DFT results

We ran r2SCAN meta-GGA on rhombohedral Rh7Ba3Si2 (R-3m) and found that its elastic shear modulus is 39.0 GPa, its elastic modulus (E) is 103 GPa, its transverse contraction ratio is 0.32, its density ρ is 8.64 g/cm3, its bulk modulus −V(∂P/∂V) is 95.2 GPa and its universal anisotropy factor AU is 0.54. We ran r2SCAN+U on quadruple perovskite Mn4Cu3PrO12 (Im-3) and found that its elastic shear modulus is 107 GPa, its elastic modulus (E) is 276 GPa, its transverse contraction ratio is 0.29, its density ρ is 6.33 g/cm3, its bulk modulus −V(∂P/∂V) is 214 GPa and its universal anisotropy factor AU is 0.02. We ran r2SCAN meta-GGA on orthorhombic GaPtLa (Pnma) and found that its elastic shear modulus is 26.0 GPa, its elastic modulus (E) is 71.8 GPa, its transverse contraction ratio is 0.38, its density ρ is 10.3 g/cm3, its bulk modulus −V(∂P/∂V) is 99.4 GPa and its universal anisotropy factor AU is 0.57. When tetragonal CuMn2Sr2As2O2 (I-4m2) is calculated with r2SCAN meta-GGA, the elastic shear modulus is 56.4 GPa, the elastic modulus (E) is 137 GPa, the transverse contraction ratio is 0.21, the density ρ is 5.75 g/cm3, the bulk modulus −V(∂P/∂V) is 75.5 GPa and the universal anisotropy factor AU is 0.37. When hexagonal ZnMgSc (P-62m) is calculated with r2SCAN meta-GGA, the elastic shear modulus is 36.2 GPa, the elastic modulus (E) is 91.8 GPa, the transverse contraction ratio is 0.27, the density ρ is 3.78 g/cm3, the bulk modulus −V(∂P/∂V) is 65.2 GPa and the universal anisotropy factor AU is 4.4. When tetragonal RhLaSb (I41md) is calculated with r2SCAN+rVV10, the elastic shear modulus is 28.2 GPa, the elastic modulus (E) is 77.4 GPa, the transverse contraction ratio is 0.37, the density ρ is 8.10 g/cm3, the bulk modulus −V(∂P/∂V) is 99.2 GPa and the universal anisotropy factor AU is 0.09. We ran r2SCAN+rVV10 on orthorhombic ErCo(CN)6·4H2O (Cmcm) and found that its elastic shear modulus is 16.2 GPa, its elastic modulus (E) is 43.4 GPa, its transverse contraction ratio is 0.34, its density ρ is 2.53 g/cm3, its bulk modulus −V(∂P/∂V) is 44.3 GPa and its universal anisotropy factor AU is 0.51. We ran r2SCAN meta-GGA on tetragonal Pt4ScCa2Ge3 (P-4m2) and found that its elastic shear modulus is 21.3 GPa, its elastic modulus (E) is 59.8 GPa, its transverse contraction ratio is 0.41, its density ρ is 9.74 g/cm3, its bulk modulus −V(∂P/∂V) is 96.0 GPa and its universal anisotropy factor AU is 5.0. When Co2CrV3(PO4)6 (P1) is calculated with r2SCAN+U, the elastic shear modulus is 50.5 GPa, the elastic modulus (E) is 136 GPa, the transverse contraction ratio is 0.35, the density ρ is 3.47 g/cm3, the bulk modulus −V(∂P/∂V) is 150 GPa and the universal anisotropy factor AU is 1.0. We ran r2SCAN meta-GGA on monoclinic Al2GaP3 (Cc) and found that its elastic shear modulus is 53.4 GPa, its elastic modulus (E) is 134 GPa, its transverse contraction ratio is 0.25, its density ρ is 2.93 g/cm3, its bulk modulus −V(∂P/∂V) is 89.4 GPa and its universal anisotropy factor AU is 0.47. We ran r2SCAN meta-GGA on orthorhombic Ga4Zn4Mg3 (Immm) and found that its elastic shear modulus is 21.9 GPa, its elastic modulus (E) is 58.8 GPa, its transverse contraction ratio is 0.34, its density ρ is 5.35 g/cm3, its bulk modulus −V(∂P/∂V) is 57.2 GPa and its universal anisotropy factor AU is 2.1. When tetragonal AgBS2 (I-42d) is calculated with r2SCAN meta-GGA, the elastic shear modulus is 26.5 GPa, the elastic modulus (E) is 73.0 GPa, the transverse contraction ratio is 0.38, the density ρ is 4.70 g/cm3, the bulk modulus −V(∂P/∂V) is 97.1 GPa and the universal anisotropy factor AU is 0.64. We ran r2SCAN meta-GGA on tetragonal NiCoBaP2 (I-4m2) and found that its elastic shear modulus is 49.6 GPa, its elastic modulus (E) is 124 GPa, its transverse contraction ratio is 0.25, its density ρ is 5.80 g/cm3, its bulk modulus −V(∂P/∂V) is 83.2 GPa and its universal anisotropy factor AU is 0.44. When tetragonal Rh2BaAsP (I4mm) is calculated with r2SCAN meta-GGA, the elastic shear modulus is 45.8 GPa, the elastic modulus (E) is 117 GPa, the transverse contraction ratio is 0.28, the density ρ is 7.23 g/cm3, the bulk modulus −V(∂P/∂V) is 86.3 GPa and the universal anisotropy factor AU is 0.65. When orthorhombic Zn3CoCa (Cmcm) is calculated with r2SCAN meta-GGA, the elastic shear modulus is 27.1 GPa, the elastic modulus (E) is 71.9 GPa, the transverse contraction ratio is 0.33, the density ρ is 5.78 g/cm3, the bulk modulus −V(∂P/∂V) is 66.6 GPa and the universal anisotropy factor AU is 1.3. We ran r2SCAN meta-GGA on orthorhombic Ga4MnCa (Pmma) and found that its elastic shear modulus is 38.2 GPa, its elastic modulus (E) is 93.7 GPa, its transverse contraction ratio is 0.23, its density ρ is 5.69 g/cm3, its bulk modulus −V(∂P/∂V) is 56.5 GPa and its universal anisotropy factor AU is 0.28. We ran r2SCAN meta-GGA on Sc2RuZn3 (R-3m) and found that its elastic shear modulus is 56.4 GPa, its elastic modulus (E) is 146 GPa, its transverse contraction ratio is 0.30, its density ρ is 6.63 g/cm3, its bulk modulus −V(∂P/∂V) is 120 GPa and its universal anisotropy factor AU is 0.93. We ran r2SCAN meta-GGA on orthorhombic Ni4La3 (Immm) and found that its elastic shear modulus is 14.1 GPa, its elastic modulus (E) is 39.3 GPa, its transverse contraction ratio is 0.39, its density ρ is 7.28 g/cm3, its bulk modulus −V(∂P/∂V) is 60.0 GPa and its universal anisotropy factor AU is 1.1. When CaY2Se4 (P2/m) is calculated with r2SCAN+rVV10, the elastic shear modulus is 31.9 GPa, the elastic modulus (E) is 78.0 GPa, the transverse contraction ratio is 0.22, the density ρ is 4.53 g/cm3, the bulk modulus −V(∂P/∂V) is 46.0 GPa and the universal anisotropy factor AU is 0.44. Experiment gives CaY2Se4 (Yb3Se4 type) a density of 4.47 g/cm³ (X-ray). When rhombohedral V3LiCs2F12 (R-3) is calculated with r2SCAN+U, the elastic shear modulus is 25.4 GPa, the elastic modulus (E) is 64.4 GPa, the transverse contraction ratio is 0.27, the density ρ is 3.90 g/cm3, the bulk modulus −V(∂P/∂V) is 45.1 GPa and the universal anisotropy factor AU is 0.64. We ran r2SCAN+rVV10 on monoclinic Cu2SiTe3 (Cc) and found that its elastic shear modulus is 28.8 GPa, its elastic modulus (E) is 74.7 GPa, its transverse contraction ratio is 0.30, its density ρ is 5.82 g/cm3, its bulk modulus −V(∂P/∂V) is 61.6 GPa and its universal anisotropy factor AU is 0.71. When Cu2SiTe3 (cubic or tetragonal) is measured, the density is 5.47 g/cm³ (300 K). We ran r2SCAN meta-GGA on tetragonal Al2Ir3Nb (P4/mmm) and found that its elastic shear modulus is 146 GPa, its elastic modulus (E) is 369 GPa, its transverse contraction ratio is 0.27, its density ρ is 14.1 g/cm3, its bulk modulus −V(∂P/∂V) is 263 GPa and its universal anisotropy factor AU is 0.09. We ran r2SCAN meta-GGA on tetragonal Ga2NbZr2 (P4/mbm) and found that its elastic shear modulus is 83.7 GPa, its elastic modulus (E) is 206 GPa, its transverse contraction ratio is 0.23, its density ρ is 7.28 g/cm3, its bulk modulus −V(∂P/∂V) is 127 GPa and its universal anisotropy factor AU is 0.34. We ran r2SCAN meta-GGA on orthorhombic Zr2MgN3 (Pnma) and found that its elastic shear modulus is 168 GPa, its elastic modulus (E) is 404 GPa, its transverse contraction ratio is 0.21, its density ρ is 5.95 g/cm3, its bulk modulus −V(∂P/∂V) is 230 GPa and its universal anisotropy factor AU is 0.00. When tetragonal InPd4Hf3 (P4/mmm) is calculated with r2SCAN meta-GGA, the elastic shear modulus is 30.4 GPa, the elastic modulus (E) is 85.4 GPa, the transverse contraction ratio is 0.40, the density ρ is 12.4 g/cm3, the bulk modulus −V(∂P/∂V) is 149 GPa and the universal anisotropy factor AU is 2.0. We ran r2SCAN meta-GGA on Ba3ZnB5O10(PO4) (Pmn21) and found that its elastic shear modulus is 42.9 GPa, its elastic modulus (E) is 109 GPa, its transverse contraction ratio is 0.27, its density ρ is 4.32 g/cm3, its bulk modulus −V(∂P/∂V) is 80.3 GPa and its universal anisotropy factor AU is 0.63. When YZr4Rh5 (P4/mmm) is calculated with r2SCAN meta-GGA, the elastic shear modulus is 35.9 GPa, the elastic modulus (E) is 99.6 GPa, the transverse contraction ratio is 0.39, the density ρ is 8.82 g/cm3, the bulk modulus −V(∂P/∂V) is 148 GPa and the universal anisotropy factor AU is 0.47. When tetragonal Pd2BaO3 (I41/amd) is calculated with r2SCAN meta-GGA, the elastic shear modulus is 30.1 GPa, the elastic modulus (E) is 82.7 GPa, the transverse contraction ratio is 0.37, the density ρ is 6.99 g/cm3, the bulk modulus −V(∂P/∂V) is 103 GPa and the universal anisotropy factor AU is 1.8. When Ba3CaFe2O9 (P63/mmc) is calculated with r2SCAN+U, the elastic shear modulus is 57.6 GPa, the elastic modulus (E) is 147 GPa, the transverse contraction ratio is 0.28, the density ρ is 5.68 g/cm3, the bulk modulus −V(∂P/∂V) is 111 GPa and the universal anisotropy factor AU is 0.06. When rhombohedral Li7SbO6 (R3) is calculated with r2SCAN meta-GGA, the elastic shear modulus is 61.9 GPa, the elastic modulus (E) is 154 GPa, the transverse contraction ratio is 0.24, the density ρ is 3.45 g/cm3, the bulk modulus −V(∂P/∂V) is 98.4 GPa and the universal anisotropy factor AU is 0.35. We ran r2SCAN meta-GGA on tetragonal RuMg3Er2 (P4/mmm) and found that its elastic shear modulus is 33.7 GPa, its elastic modulus (E) is 83.8 GPa, its transverse contraction ratio is 0.24, its density ρ is 6.11 g/cm3, its bulk modulus −V(∂P/∂V) is 51.4 GPa and its universal anisotropy factor AU is 1.3. We ran r2SCAN+rVV10 on orthorhombic KHg2SO3Cl3 (Cmc21) and found that its elastic shear modulus is 8.0 GPa, its elastic modulus (E) is 21.0 GPa, its transverse contraction ratio is 0.32, its density ρ is 4.93 g/cm3, its bulk modulus −V(∂P/∂V) is 18.8 GPa and its universal anisotropy factor AU is 1.1.